First-principles data

According to r2SCAN+rVV10, substitutional Ta_Hf defect at the (100) 180° domain wall of Pca2_1 HfO2 (tetragonal pattern inverted, polar layers in register, defect in charge state +1 at (0, 0, 0) (non-polar parent cell), wall coverage 1 per 51 Å², O-crossing path for wall motion through the cation plane) (remark: not checked against measurements) has a barrier for the same area of wall without the defect of 0.097 eV.